Simulation summary

Calculations on a Si atom (bonded to 1 H at 1.53 Å, 1 O at 1.64 Å and 2 Si at 2.35 to 2.38 Å; 2.2 Å from the defect's centre; 1.0 Å into the Si from the interface) at a regular Si-Si bond with added F (charge 0; spin moment 1 μB; 0.9 Å into the Si from the interface) in a stack of Si4O5N2 film on the Si(001) substrate with PBEsol ΔSCF on HSE06 geometries (remark: atoms' shifts narrowly missed their lab check; one small model of the interface; the mean of any spin-split line; a bond of the stack has broken; the frozen core made Si's shifts 12% too large in test molecules) yield a core-level Si 2p binding-energy shift (relative to the same atom without the defect) of -0.20 eV.

Calculations on Ga_Zn in zinc telluride (ZnTe) (charge +1, defect conc. 1E20 cm-3, w/o free-carrier scattering) with r2SCAN + T-matrix and Boltzmann transport (remark: this method missed its lab check on dopants that give free carriers) yield a mean phonon-defect scattering rate from the mass change alone (0.5 THz) of 0.00011 ns⁻¹, a mean phonon-defect scattering rate from the mass change alone (1 THz) of 0.0032 ns⁻¹, a mean phonon-defect scattering rate from the mass change alone (1.5 THz) of 0.057 ns⁻¹ and a mean phonon-defect scattering rate from the mass change alone (2 THz) of 0.10 ns⁻¹.

With DFT-HSE06, we obtain for O interstitial near the amorphous HfO2/amorphous InGaZnO4 interface (interface 2, 6.9 Å into a-InGaZnO4, bonds to 1 In + 1 O + 1 Zn (q = 0) and to 1 Ga + 3 Zn (q = -2)) (remark: one site in one model; the glass itself may hold the carrier; includes a wider rearrangement of the stack; the defect moves or rebonds away from this site; not converged with the cell's size; its depth differs with its charge; this method missed its lab check) a transition level above valence band of amorphous InGaZnO4 (0/-2) of 1.66 eV, a transition level below conduction band of amorphous InGaZnO4 (0/-2) of 0.96 eV, a transition level above valence band of amorphous HfO2 (0/-2) of 1.10 eV and a transition level below conduction band of amorphous HfO2 (0/-2) of 4.46 eV.

With rev-vdW-DF2, we obtain for an ordered monolayer of the carboxylic acid C19H38O2 (R-COOH → RCOO* + H*, R = octadecyl, H* on a surface anion) on clean AlN(10-10) (molecular coverage 3.24 nm⁻², 1 per periodic cell) (remark: not checked against measurements) a reaction energy per molecule (from the uncoated surface and the gas, negative if favourable) of -5.91 eV and a reaction energy per area (from the uncoated surface and the gas, negative if favourable) of -19.2 eV/nm².

With r2SCAN+rVV10//rev-vdW-DF2, we obtain for the bond scission step c-[C(CH3)CH2CH2CH2CH2]* → c-[C(CH3)CH2CH2CH2CH]* + H* on the Sc/Si termination of ScSi(010) (lattice constants c < a < b) (remark: the same calculation in rev-vdW-DF2 missed its lab check) an activation barrier from the adsorbed reactant of 0.85 eV.

With HSE06-D3(BJ)//r2SCAN+rVV10, we obtain for the etch step (*O)3Si(OCH3) + H2O(g) → (*O)3Si(OH) + CH3OH(g) (H2O replacing OCH3) on α-SiO2 (cristobalite) (101) functionalized with 4.9 OCH3 groups per nm² (A_cell = 1.63 nm²) a lowest unoccupied level of the slab (after the step, with any gaseous product gone, relative to vacuum) of -0.68 eV.

With transition-state theory on r2SCAN+rVV10 with rev-vdW-DF2's prefactor, we obtain for a single Zn atom adsorbed on clean RuAl(110) (remark: this method missed its lab check on barriers; the program warned about an electronic state; the slab's magnetism may be an artefact) a rate per path of hopping in the second easiest direction (25 °C) of 160 s⁻¹, a rate per path of hopping in the second easiest direction (100 °C) of 17000 s⁻¹, a rate per path of hopping in the second easiest direction (250 °C) of 3.6e+06 s⁻¹ and a rate per path of hopping in the second easiest direction (400 °C) of 7e+07 s⁻¹.

With harmonic transition-state theory on rev-vdW-DF2, we obtain for the reaction cyclo[CH(SiI2)CHCHCHCH]* → cyclo[CH(SiI)CHCHCHCH]* + I* on Si-terminated ZrSi2(021) (axes c < a < b) (remark: this method missed its lab check on barriers; the saddle is mainly another motion than the bond's breaking) a log10 of the forward rate constant in s⁻¹ (200 °C) of 11.1, a log10 of the forward rate constant in s⁻¹ (300 °C) of 11.4, a log10 of the forward rate constant in s⁻¹ (400 °C) of 11.6 and a log10 of the backward rate constant in s⁻¹ (300 °C, per site at unit coverages) of 3.0.

With HSE06 on r2SCAN geometries, we obtain for an O atom (bonded to 2 In and 1 Ga; 3.97 Å from the defect) at interstitial H (charge -1; as H on metal; nearest metals In at 1.9 Å, In at 1.9 Å, In at 2.4 Å, In at 3.1 Å and In at 3.2 Å) in amorphous indium gallium oxide with an atomic In:Ga ratio of 3:1 (remark: such values missed their lab check; a learned potential made the glass; usually not the lowest form at this charge) a quadrupole coupling C_Q of ¹⁷O of -3.12 MHz.

Calculations on a Ga atom (bonded to 4 O; 2.43 Å from the defect) at interstitial H (charge +1; as a hydroxyl; nearest metals In at 2.4 Å, In at 2.4 Å, Ga at 2.4 Å, Zn at 2.6 Å and Zn at 3.2 Å) in a-In–Ga–Zn–O with cation ratio In:Ga:Zn = 3:1:2 with HSE06 on r2SCAN geometries (remark: such values missed their lab check; a learned potential made the glass) yield a quadrupole coupling C_Q of ⁷¹Ga of 11.0 MHz.

With RPBE on rescaled r2SCAN geometries, we obtain for an extra Ar atom in amorphous WSi2 (in one cell, at the highest saddle of the easiest endless path, with nearby atoms Si 2.39, W 2.39, Si 2.80 Å away, without zero-point energy) (remark: not checked against measurements; a site's energy may be too low, if the glass itself settled; a cell of the glass isn't fully settled; the settled glass's own saddles weren't calculated, which makes the barrier unsure; a most stable site has a host atom moved to another place, and a lower one may have been missed; the chain of hops may not join up in DFT; for H in metallic glasses such barriers are mostly above the measured ones; a learned potential made the glass) an activation energy of diffusion of 4.58 eV.

With PBEsol on HSE06 geometries, we obtain for Ag_Al in sapphire (alumina) (charge 0, spin 1, about C3 symmetry, nucleus: Al with 6 O at 1.85 to 1.97 Å, 2.84 Å from the atom with the most spin, mean of 3 alike) (remark: the isotropic part lacks core polarization) an isotropic ²⁷Al hyperfine coupling a of -4.36 MHz and an axial ²⁷Al hyperfine coupling b (A∥ = a + 2b) of 0.43 MHz.

Calculations on CO(ads) → C(ads) + O(ads) on Mo(110) covered with 8.9 Cl atoms nm⁻² (slab cell with a surface area of 1.12 nm²) with optB88-vdW//rev-vdW-DF2 (remark: the same calculation in rev-vdW-DF2 missed its lab check on clean surfaces' barriers; the barrier may be too high, as the path starts above the reactants' lowest state) yield an activation barrier from the adsorbed reactant of 1.43 eV and an energy of the transition state less that on the clean surface, both relative to the gas of 1.54 eV.

Calculations on P substituting for Ru at the RuAl(110)/N-terminated TiN(111) coincidence interface (1.64 nm² of interface per solute atom, surface cell ratio 13:21, relative rotation 11.3°, residual TiN strain 1.7% / -1.2%) with DFT-r2SCAN (remark: this method missed its lab check; an idealized interface, with no sites tried inside the TiN; the host has moments that may be an artifact) yield a Rice-Wang change in the work of separation per solute atom (negative if embrittling) (solute on the TiN fracture surface) of -0.84 eV and a change in the work of separation per area (solute on the TiN fracture surface) of -0.08 J/m².

With transition-state theory on r2SCAN+rVV10, we obtain for one HF molecule in GeO2 in the amorphous state (remark: not checked against measurements; a learned potential made the glass; may hold only below about 10^1 Pa; uncertain by an order of magnitude or more; a real film may be far more permeable; in some cells a lower path may be missing, or the gas reacts beyond the saddle, or one of the path's saddles is unconfirmed, so the barrier may be too low) a log10 of the permeability in mol/(m s Pa) (dilute gas, 25 °C, median over 5 cells) of -12.5.

Calculations on In-doped m-ZrO2 (P21/c), 6.25 cat% In, with 1.56% compensating O vacancies (in-plane lattice fixed to the polar phase's (001) plane at 0% biaxial strain, most stable orientation of this phase, one Zr30In2O63 special quasirandom structure) with r2SCAN+rVV10 (remark: not checked against measurements) yield an energy relative to the polar Pca21 film of -27.7 meV per formula unit.

With DLPNO-CCSD(T)/CBS//B3LYP-D4 plus ωB97M-V/SMD solvation, we obtain for the breaking of the W-O bond in a cluster model of WO3, WO2(OH)-OWO2OH, on reaction with OH⁻ in the aqueous phase (3 more waters included explicitly, 1 mol dm⁻³ etchant, proceeds by hydrolysis) (remark: this method missed its lab check; includes the metal's uptake of water; the metal may hold too few waters; forms with a further bridge, which can be much lower, were left out) a Gibbs energy of the product complex relative to the separated reactants (25 °C) of -89.1 kJ/mol.

With DFT-r2SCAN, we obtain for a Ga atom (bonded to 4 O; 2.81 Å from the defect) at interstitial H (charge +1; as a hydroxyl; nearest metals Ga at 2.5 Å, Ga at 2.6 Å, In at 2.8 Å, Ga at 2.8 Å and Ga at 2.8 Å) in amorphous indium gallium oxide with an atomic In:Ga ratio of 1:5 (remark: such values missed their lab check; a learned potential made the glass; includes a lasting rearrangement of the glass) a quadrupole coupling C_Q of ⁷¹Ga of 18.1 MHz and a field-gradient asymmetry η of 0.78.

With r2SCAN+rVV10, we obtain for α-PbO2-type TiO2 with 1 La for Ti and 1 P for Ti in 16 formula units (lowest arrangement found, stress-free, space group P1) (remark: not checked against measurements; the α-PbO2-type cell is partly reconstructed; the α-PbO2-type cell's phonons weren't tested) a shortest lattice constant of 4.579 Å, a middle lattice constant of 4.925 Å, a longest lattice constant of 5.587 Å, a volume per formula unit of 31.50 Å³ and a largest displacement from an ideal site of 0.90 Å.

With ωB97X-D3(BJ), we obtain for gaseous WCl4(OiPr)2⁻ (doublet, anion of: tetrachlorodiisopropoxotungsten) a shortest W-Cl distance (center to ligand) of 2.359 Å, a longest W-Cl distance (center to ligand) of 2.435 Å, a W-O distance (center to ligand) of 1.840 Å, a smallest Cl-W-Cl angle of 89 degrees, a largest Cl-W-Cl angle of 179 degrees and a smallest Cl-W-O angle of 85 degrees.

With RPBE//rev-vdW-DF2, we obtain for H adatom on mixed-terminated (Ru/Si) CsCl-type RuSi(110) in the presence of 8.2 adsorbed Cl per nm² (slab cell with a surface area of 0.97 nm²) (remark: the same calculation in rev-vdW-DF2 missed its lab check on clean surfaces; the surface itself rearranges; the layer rearranges into a lower form than its reference; the search may have missed a lower arrangement of the layer) a formation energy (against H2(g)) of 0.24 eV and a change in adsorption energy from the clean surface (positive if weaker) of 0.33 eV.

With DFT-r2SCAN, we obtain for O vacancy with 2 added H atoms near the amorphous HfO2/amorphous InGaZn4O7 interface (2.7 Å deep in a-InGaZn4O7, measured from interface 1) (remark: one site in one model; includes a wider rearrangement of the stack; an unsure charge correction; a lower structure may be missing; the passivant doesn't stay bonded at the defect; not checked against measurements) a binding energy (positive if bound) relative to 2 separate atoms of interstitial H 5.8 Å into the amorphous InGaZn4O7 (Fermi level at the VBM of amorphous InGaZn4O7) of 0.96 eV and a binding energy (positive if bound) relative to 2 separate atoms of interstitial H 5.8 Å into the amorphous InGaZn4O7 (Fermi level at the CBM of amorphous InGaZn4O7) of 0.96 eV.

With r2SCAN+rVV10, we obtain for the etch step (*Ge)(*Si)GeF2 + F2(g) → (*Si)GeF3 + *GeF (F2 breaking the Ge-Ge back bond; once the site has reacted with 1 F2) on (2×1) Si0.5Ge0.5(100) with one fluorine atom chemisorbed on each atom of the surface dimers (at the Ge coordinated before reaction to two F (1.72, 1.78 Å), one Si (2.40 Å) and one Ge (2.43 Å), the 2.43 Å bond breaking, 1.22 nm² cell) (remark: not checked against measurements; one random arrangement of the alloy) a reaction energy (from the separated reactants to the product) of -6.02 eV and a reaction energy (from the separated reactants to the product, at the best site found) of -6.18 eV.

With DFT-HSE06, we obtain for Os on Mg's site in MgO (Fm-3m) (charge +1, spin 1/2, about D4h symmetry, nucleus: O with 6 Mg at 2.07 to 2.11 Å, 4.69 Å from the atom with the most spin, mean of 8 alike) a principal ¹⁷O hyperfine value (smallest in size) of -0.27 MHz, a principal ¹⁷O hyperfine value (middle in size) of -0.28 MHz, a principal ¹⁷O hyperfine value (largest in size) of -1.06 MHz and a core-polarization part of the isotropic ¹⁷O hyperfine coupling of 0.12 MHz.

Calculations on the recoil ejection of Br from the surface of Br/Al(110) at a coverage of 8.9 atoms/nm² (kick along the outward normal to the Br atom, which has 1 Br-Al bond to the surface and is outermost, 0.90 nm² cell at 0 K, one trajectory after a recoil of 2.707 eV, the departing fragment being the kicked atoms with any ligands that hung on them, less any that have broken away) with r2SCAN molecular dynamics yield a force pulling the departing fragment back (at 22.74 fs) of 1.60 eV/Å, a force pulling the departing fragment back (at 46.12 fs) of 1.92 eV/Å, a force pulling the departing fragment back (at 81.18 fs) of 0.94 eV/Å and a force pulling the departing fragment back (at 357.78 fs) of 0.61 eV/Å.

Calculations on the Zr_Hf-Al_Hf complex in m-hafnium oxide (charge 0, spin 1/2, about C1 symmetry, nucleus: O with 3 Hf at 2.04 to 2.17 Å, 2.74 Å from the atom with the most spin) with DD-PBE0 on HSE06 geometries (remark: a lower, rearranged state exists) yield an isotropic ¹⁷O hyperfine coupling a of -8.66 MHz, an axial ¹⁷O hyperfine coupling b (A∥ = a + 2b) of -7.49 MHz, a quadrupole coupling eQVzz/h of ¹⁷O of 1.21 MHz and a net spin on the atom (in its Voronoi cell) of 0.042 electrons.

With ωB97M-V/SMD//B3LYP-D4, we obtain for TS2 of Si–Si bond oxidation by H2O2(aq), SiF3–SiH2SiH3 silicon model cluster (3 further explicit waters, etchant at 1 mol/L, multistep oxidation; at this point: H transfer) a Si-Si Wiberg bond order (bond to the leaving group) of 0.90, an intrinsic atomic orbital charge on the central Si of 1.65 e and an intrinsic atomic orbital charge on the leaving Si of 0.12 e.

With r2SCAN-D4/SMD//B3LYP-D4, we obtain for the aqueous cleavage of the Si-O bond of Si(CH3)2-O in the ring Si(CH3)2O(SiH2O)3 (a cluster model of a low-k organosilicate) by water (helped by H3PO4) (with 3 extra water molecules treated explicitly, 1 mol L⁻¹ etchant, direct pathway involving no adduct) (remark: this method missed its lab check) a Gibbs energy barrier at 25 °C (largest rise from the reactants or any minimum reached first) of 104.6 kJ/mol and a log10 of the Eyring rate per bond in s⁻¹ (25 °C, 1 mol/L of etchant) of -5.5.

Experiment gives Co (phase not stated) a mean surface energy of 1.95 J/m² (at melting point). With RPBE on rescaled PBEsol geometries, we obtain for the (10-11) surface of cobalt (Co) (P6_3/mmc) (non-reconstructed, terrace with the narrow spacing between its top two layers) (remark: not checked against measurements) a surface energy of 2.15 J/m².

With DFT-r2SCAN, we obtain for Ni_i in CuAu-I GaAlAs2 (alloy with an ordered atomic arrangement) (remark: a lower state may be missing) a unpaired electrons (charge +1) of 1, a unpaired electrons (charge 0) of 0.0 and a local moment on the Ni atom (charge +1, in its PAW sphere) of 0.49 μB.

Calculations on a C atom (bonded to 3 H and N; one of 8 alike) of intact adsorbed Hf(NMe2)4 on bare cubic TaN(100), distorted (coverage 0.65 per nm²) with RPBE ΔSCF on r2SCAN+rVV10 geometries (remark: its lab check passed, but had no case like this; the thin slab distorts; the surface is metastable, as it has a lower form; the slab is probably too thin, so it may be 0.4 eV off; the hole is probably overscreened in this small cell; a charge-transfer final state, so the main line may lie higher) yield a core-level C 1s binding energy (from the Fermi level, calibrated to one measured line) of 286.98 eV.

With LAK on r2SCAN geometries, we obtain for an O atom (bonded to 2 In and 2 Ga at 1.84 to 2.23 Å) in amorphous In-Ga-Zn oxide (In:Ga:Zn = 3:2:1) (defect-free, quenched sample 6) (remark: such values missed their lab check; a learned potential made the glass) a quadrupole coupling C_Q of ¹⁷O of 2.11 MHz.